With rVV10, we obtain for an isolated sheet of tetragonal PH$_4$Br (P4/nmm, tetragonal) (3-layer) an energy of cleavage of 0.98 J/m2. Calculations on tetragonal Y$_2$Zn$_2$Al (P4/mbm, tetragonal) with WC (remark: doubtful: it includes the strain energy of another functional's geometry) yield a heat of formation of -0.39 eV/atom. With PET-MAD-S 1.6 (machine-learned potential), we obtain for cubic Ga$_4$BiSb$_3$ (P$\bar{4}$3m, cubic) an energy relative to the composition-weighted average of GaSb and GaBi in their F$\bar{4}$3m forms of 7.104 meV/atom. With r2SCAN-L, we obtain for bismuth-site tin (SnBi) in rhombohedral BiInMn$_2$O$_6$ (R3, rhombohedral) (1/4 substitution) (remark: doubtful: it includes the strain energy of another functional's geometry) a substitutional energy of -0.20 eV. Calculations on tetragonal VCo$_3$Ga$_2$(101) (P4/mmm, tetragonal) (10.4 Å thin film) with DFT (r2SCAN) yield a γ$_{surf}$ of 2.38 J/m2. With r2SCAN+rVV10, we obtain for nickel-site silver (AgNi) in alpha-K$_3$NiO$_2$ (1/4 substitution) a total magnetic moment per cell of 3 μB and a maximum atom-resolved spin moment of 0.843 μB. Calculations on hexagonal LuTeH(11$\bar{2}$0) (P$\bar{6}$m2, hexagonal) (9.6 Å thin film) with DFT (PBEsol) yield an E$_{vac}$ − E$_{VBM}$ of 4.66 eV. Calculations on neutral interstitial lithium (Li$_{i}$) in orthorhombic SnSi$_3$C$_2$Ge$_2$ (Fmm2, orthorhombic) (supercell of 32 atoms) with SG4 (remark: doubtful: the cells may differ in a second way, such as a distortion that only some of them made, so their differences needn't come from the stated change) yield a DOS within ~0.4 eV of E$_F$ of 0.235 states/eV per atom.